First-principles data

- V [Im-3m], interstitial C, most stable site, C next to 6 V: r²SCAN (remark: run without spin, though r2SCAN would give the crystal moments) closest C-V contact 1.93 Å, C offset from the nearest ideal V position 1.49 Å